Computed values

rock-salt ZrN by r2SCAN+rVV10 -> ρ_calc 7.29 g/cc, energy relative to competing phases 16 meV atom⁻¹, atomisation energy per atom 7.41 eV per atom, total DOS at the Fermi energy 0.32 per eV per atom; vs measured: density = 7.3 g/cm³ (rocksalt, X-ray density), cohesive energy = 7.48 eV per atom (NaCl type)
NiZnGe2O6 (R3, No. 146) by r2SCAN+U -> maximum magnetic moment on an individual atom 1.70 μ_B, saturation magnetisation μ_0M_s 0.00 T, E(lowest non-FM order) − E(FM) -2 meV per magnetic atom
Cu3AgO2 (Cmce, No. 64), temperature: 600, bands: hse06, carriers: holes, doping: 19 by r2SCAN's bands fitted to HSE06's (with spin-orbit coupling) -> electronic band gap used (HSE06 hybrid functional, spin-orbit effects included) 1.72 eV
Zr2ScB2N2 (R-3m, No. 166) by r²SCAN -> ΔE_f -1.63 eV per atom
Cs3GaOS2 (P21/c) by DD-r2SCANH with spin-orbit coupling -> calculated VBM–CBM gap 4.91 eV
AlCu5Si (Cm, No. 8) by r²SCAN -> ΔE_f -0.12 eV per atom
Ga2Fe3Te3 (P-3m1, No. 164), double counting: fixed, bands: r2scan, kelvin: 600, wavelength: 5000 by r2SCAN+DMFT at 600 K with no U on the anions and a fixed double counting, paramagnetic, from the conductivity under 0.5 eV -> DMFT plasma energy from the partial conductivity sum rule with a cutoff of 0.5 eV 2.25 eV
HgAsP (R3m, No. 160) by ensemble Monte Carlo (on r2SCAN's valleys corrected by HSE06) (remark: with imaginary phonons left out, with couplings borrowed from higher states) -> electron drift velocity v_d at E = 100 kV/cm 0.56 10⁷ cm/s
Li6Cd5SnSb4 (P1), (3-10) surface by r2SCAN+rVV10 -> specific surface energy 0.61 J/m²
SnGa2ZnP4 (I-4, No. 82) by evGW0 from r2SCAN -> minimum vertical QP gap in eigenvalue-only self-consistent GW with fixed W (evGW0) 2.07 eV
Ga3AsS3 (R3m), (02-21) surface by r²SCAN (remark: may be polar) -> specific surface energy 0.63 J/m²
Hg2Th (P6_3/mmc, No. 194) by anisotropic Eliashberg theory in r2SCAN -> superconducting transition temperature from anisotropic Eliashberg theory with the r2SCAN functional 0.0 K